DFT results

crystal & system & functional & remark & result \\
\hline
amorphous HfO2 on amorphous SiO2 & O atom (bonded to 4 Hf at 2.11 to 2.69 Å; 2.5 Å from the defect's centre; 2.7 Å into the amorphous HfO2 from the interface) at interstitial O (charge 0; 1.8 Å into the amorphous HfO2 from the interface) in a stack & HSE06 ΔSCF & atoms' shifts narrowly missed their lab check; one small model of the interface; includes a wider rearrangement of the stack; atoms move off their sites & O 1s core-level shift with respect to the mean binding energy in the interior of a-HfO$_{2}$ without the defect -0.26 eV \\
hydroxylated monoclinic HfO2(-111), with 2.3 terminal OH and 2.3 bridging OH per nm² & O atom (in C4H11O3Si; bonded to H and Si) of the adsorbed product of the step O-Si(OEt)3* + H2O → O-Si(OH)(OEt)2* + EtOH (earlier: Si(OEt)4 binds at O-H and loses OEt as EtOH), coverage 0.76 per nm² & HSE06 ΔSCF on r2SCAN+rVV10 geometries & not checked against measurements; the product may have lower forms & O 1s XPS peak shift in binding energy, referenced to O with 2 bonded H neighbours in H$_{2}$O vapour -2.98 eV \\